Calculated properties

r²SCAN with semicore states gives an O atom (bonded to 1 In and 3 Ga at 1.87 to 2.62 Å) in amorphous In-Ga-Zn-O (In:Ga:Zn = 1:4:1) (sample 2, generated by quenching, no defect introduced) (remark: such values missed their lab check; a learned potential made the glass) a NQCC C_Q for ¹⁷O of 4.26 MHz.
r²SCAN predicts that an O atom (bonded to 3 In; 3.04 Å from the defect) at interstitial H (charge -1; as H on metal; nearest metals In at 1.9 Å, In at 1.9 Å, In at 2.9 Å, Zn at 3.3 Å and Ga at 3.4 Å) in amorphous In-Ga-Zn-O (In:Ga:Zn = 2:1:1) (remark: such values missed their lab check; a learned potential made the glass; usually not the lowest form at this charge) has a NQCC C_Q for ¹⁷O of 4.11 MHz and a quadrupolar asymmetry of 0.22.
r²SCAN gives an O atom (bonded to 3 Ga; 3.59 Å from the defect) at an O vacancy holding two H (charge 0; as two H on metals; the missing O was bonded to 3 Ga; nearest metals Ga at 1.8 Å, Ga at 1.8 Å, Ga at 2.5 Å, Ga at 3.1 Å and Ga at 3.5 Å) in non-crystalline Ga₂O₃ (remark: such values missed their lab check; a learned potential made the glass) a NQCC C_Q for ¹⁷O of 5.03 MHz and a quadrupolar asymmetry of 0.60.
r²SCAN gives an O atom (bonded to 2 In, 1 Ga and 1 Zn; 3.72 Å from the defect) at interstitial H (charge +1; as a hydroxyl; nearest metals In at 2.5 Å, In at 2.7 Å, In at 2.7 Å, In at 2.9 Å and Ga at 2.9 Å) in amorphous In-Ga-Zn-O (In:Ga:Zn = 3:2:1) (remark: such values missed their lab check; a learned potential made the glass) a NQCC C_Q for ¹⁷O of -1.76 MHz and a quadrupolar asymmetry of 0.72.
HSE06 on r²SCAN geometries predicts that an O atom (bonded to 2 In and 1 Ga; to 2 In and 2 Ga without the defect; 2.55 Å from the defect) at an O vacancy (charge 0; the missing O was bonded to 2 In and 1 Ga; nearest metals Ga at 1.5 Å, In at 1.7 Å, In at 2.7 Å, Ga at 3.1 Å and Ga at 3.2 Å) in amorphous In-Ga-O with In:Ga = 1:1 (remark: such values missed their lab check; a learned potential made the glass) has a NQCC C_Q for ¹⁷O of 4.43 MHz.
r²SCAN gives an O atom (bonded to 1 Ga and 2 Zn; 2.64 Å from the defect) at interstitial H (charge -1; as H on metal; nearest metals Ga at 1.6 Å, Zn at 1.9 Å, Zn at 2.6 Å, Ga at 2.7 Å and Ga at 3.1 Å) in amorphous In-Ga-Zn-O (In:Ga:Zn = 1:3:6) (remark: such values missed their lab check; a learned potential made the glass; usually not the lowest form at this charge) a NQCC C_Q for ¹⁷O of 4.19 MHz and a quadrupolar asymmetry of 0.45.
r²SCAN gives an O atom (bonded to 2 In and 2 Zn; 3.08 Å from the defect) at interstitial H (charge -1; as a hydroxyl; nearest metals Ga at 2.2 Å, Zn at 2.3 Å, Ga at 2.7 Å, Ga at 2.7 Å and In at 3.0 Å) in non-crystalline InGaZnO₄ (remark: such values missed their lab check; a learned potential made the glass; metals trap two of the electrons, and in HSE06 such forms are almost never as stable as charge +1) a NQCC C_Q for ¹⁷O of 1.84 MHz and a quadrupolar asymmetry of 0.82.
HSE06 on r²SCAN geometries predicts that an O atom (bonded to 1 Ga and 2 Zn; to 1 In, 1 Ga and 2 Zn without the defect; 1.90 Å from the defect) at an O vacancy holding one H (charge -1; as H on metal; the missing O was bonded to 2 Ga and 1 Zn; nearest metals Zn at 1.2 Å, Ga at 1.8 Å, Ga at 2.2 Å, Zn at 3.1 Å and Zn at 3.6 Å) in amorphous In-Ga-Zn-O (In:Ga:Zn = 1:3:2) (remark: such values missed their lab check; a learned potential made the glass; metals trap two of the electrons, and in HSE06 such forms are almost never as stable as charge +1; includes a lasting rearrangement of the glass) has a NQCC C_Q for ¹⁷O of 4.80 MHz.
LAK on r²SCAN geometries predicts that an O atom (bonded to 3 In and 1 Zn; 3.82 Å from the defect) at interstitial H (charge -1; as a hydroxyl; nearest metals Zn at 2.1 Å, In at 2.5 Å, In at 2.5 Å, In at 2.6 Å and In at 3.2 Å) in amorphous In-Zn-O with In:Zn = 5:1 (remark: such values missed their lab check; a learned potential made the glass; it may ionize in a larger cell; metals trap two of the electrons, and in HSE06 such forms are almost never as stable as charge +1) has a NQCC C_Q for ¹⁷O of 3.41 MHz.
LAK on r²SCAN geometries predicts that an O atom (bonded to 2 In and 2 Zn; 3.31 Å from the defect) at an O vacancy (charge +2; the missing O was bonded to 1 In and 3 Zn; nearest metals Zn at 2.0 Å, Zn at 2.2 Å, Zn at 2.5 Å, In at 2.6 Å and Zn at 3.4 Å) in amorphous In-Zn-O with In:Zn = 1:1 (remark: such values missed their lab check; a learned potential made the glass) has a NQCC C_Q for ¹⁷O of -2.37 MHz.
LAK on r²SCAN geometries gives an O atom (bonded to 4 In at 2.08 to 2.23 Å) in non-crystalline In₂O₃ (sample 1, generated by quenching, no defect introduced) (remark: such values missed their lab check; a learned potential made the glass) a NQCC C_Q for ¹⁷O of -2.65 MHz.
HSE06 on r²SCAN geometries predicts that an O atom (bonded to 3 In and 1 Ga; 3.58 Å from the defect) at interstitial H (charge -1; as a hydroxyl; nearest metals Ga at 2.4 Å, In at 2.6 Å, In at 2.6 Å, Ga at 2.8 Å and In at 2.9 Å) in amorphous In-Ga-O with In:Ga = 2:1 (remark: such values missed their lab check; a learned potential made the glass; metals trap two of the electrons, and in HSE06 such forms are almost never as stable as charge +1) has a NQCC C_Q for ¹⁷O of -2.91 MHz.